r2SCAN meta-GGA predicts that an In atom (with a share of the trapped electrons; neighbours O at 2.10, 2.20 and 2.21 Å; nearest metal Ga at 2.74 Å; 2.1 Å from the defect) at an O vacancy holding one H (charge -1; as H on metal; the missing O was bonded to 2 In and 2 Ga; nearest metals Ga at 1.6 Å, In at 2.1 Å, Ga at 2.2 Å, In at 2.8 Å and Zn at 3.4 Å) in amorphous 3:2:1 indium-gallium-zinc oxide (remark: a learned potential made the glass; it may ionize in a larger cell; metals trap two of the electrons, and in HSE06 such forms are almost never as stable as charge +1) has a Δns in the atomic sphere relative to the same atom without the defect of 0.20.
r2SCAN meta-GGA gives an In atom (with a share of the trapped electrons; neighbours O at 2.15, 2.21, 2.22 and 2.33 Å; nearest metal Ga at 2.58 Å; 1.54 Å from the defect) at an O vacancy with one H 3.6 Å away (charge -1; as H on metal; the missing O was bonded to 1 In and 2 Ga; the metals nearest to the vacant site are In at 1.5 Å, Ga at 1.7 Å, In at 2.5 Å, Ga at 3.0 Å and Ga at 3.3 Å) in non-crystalline In-Ga oxide of metal composition In:Ga = 1:2 (remark: a learned potential made the glass; metals trap two of the electrons, and in HSE06 such forms are almost never as stable as charge +1) a Δns in the atomic sphere relative to the same atom without the defect of 0.13.
r2SCAN meta-GGA predicts that an In atom (with a share of the trapped electrons; neighbours O at 2.19, 2.19, 2.32 and 2.42 Å; nearest metal Ga at 2.59 Å; 1.88 Å from the defect) at an O vacancy (charge 0; the missing O was bonded to 2 In, 1 Ga and 1 Zn; nearest metals In at 1.9 Å, Ga at 2.2 Å, Zn at 2.4 Å, In at 2.8 Å and Ga at 3.5 Å) in amorphous In-Ga-Zn oxide (In:Ga:Zn = 2:3:1) (remark: a learned potential made the glass) has a Δns in the atomic sphere relative to the same atom without the defect of 0.16.
r2SCAN meta-GGA predicts that a Zn atom (with a share of the trapped electrons; neighbours O at 1.98, 2.03 and 2.19 Å; nearest metal Zn at 2.60 Å; 1.46 Å from the defect) at an O vacancy with one H 2.9 Å away (charge -1; as H on metal; the missing O was bonded to 4 Zn; the metals nearest to the vacant site are Zn at 1.5 Å, Zn at 1.6 Å, Zn at 1.8 Å, Zn at 2.3 Å and Zn at 3.2 Å) in non-crystalline In-Zn oxide of metal composition In:Zn = 1:2 (remark: a learned potential made the glass; it may ionize in a larger cell; metals trap two of the electrons, and in HSE06 such forms are almost never as stable as charge +1) has a Δns in the atomic sphere relative to the same atom without the defect of 0.07.
r2SCAN meta-GGA predicts that a Ga atom (with a share of the trapped electrons; neighbours O at 1.87, 1.91 and 1.93 Å; nearest metal Ga at 2.49 Å; 2.54 Å from the defect) at interstitial H (charge -1; as a hydroxyl; nearest metals Ga at 2.5 Å, Zn at 2.6 Å, Zn at 2.8 Å, Zn at 2.8 Å and Ga at 3.1 Å) in non-crystalline Ga-Zn oxide of metal composition Ga:Zn = 1:1 (remark: a learned potential made the glass; metals trap two of the electrons; includes a lasting rearrangement of the glass) has a Δns in the atomic sphere relative to the same atom without the defect of 0.10.
r2SCAN meta-GGA predicts that a Ga atom (with a share of the trapped electrons; neighbours O at 1.86, 1.88 and 1.96 Å; nearest metal Ga at 2.46 Å; 1.48 Å from the defect) at an O vacancy (charge 0; the missing O was bonded to 3 Ga; nearest metals Ga at 1.5 Å, Ga at 1.9 Å, Ga at 2.2 Å, Ga at 3.1 Å and Zn at 3.4 Å) in non-crystalline Ga-Zn oxide of metal composition Ga:Zn = 2:1 (remark: a learned potential made the glass; includes a lasting rearrangement of the glass) has a Δns in the atomic sphere relative to the same atom without the defect of 0.11.
r2SCAN meta-GGA gives a Ga atom (with a share of the trapped electrons; neighbours O at 1.91, 1.96 and 2.05 Å; nearest metal Zn at 2.49 Å; 1.65 Å from the defect) at an O vacancy holding one H (charge -1; as H on metal; the missing O was bonded to 1 Ga and 2 Zn; nearest metals Zn at 1.6 Å, Ga at 1.6 Å, Zn at 2.6 Å, Zn at 2.7 Å and Zn at 3.4 Å) in amorphous 2:1:1 indium-gallium-zinc oxide (remark: a learned potential made the glass; it may ionize in a larger cell; metals trap two of the electrons, and in HSE06 such forms are almost never as stable as charge +1) a Δns in the atomic sphere relative to the same atom without the defect of 0.17.
r2SCAN meta-GGA predicts that a Ga atom (with a share of the trapped electrons; neighbours O at 1.85, 1.95, 1.95 and 2.12 Å; nearest metal In at 2.74 Å; 1.94 Å from the defect) at an O vacancy with one H 2.4 Å away (charge -1; as H on metal; the missing O was bonded to 2 In, 1 Ga and 1 Zn; the metals nearest to the vacant site are In at 1.7 Å, Ga at 1.9 Å, Zn at 2.3 Å, In at 2.6 Å and Zn at 3.4 Å) in amorphous 1:3:6 indium-gallium-zinc oxide (remark: a learned potential made the glass; it may ionize in a larger cell; metals trap two of the electrons, and in HSE06 such forms are almost never as stable as charge +1) has a Δns in the atomic sphere relative to the same atom without the defect of 0.06.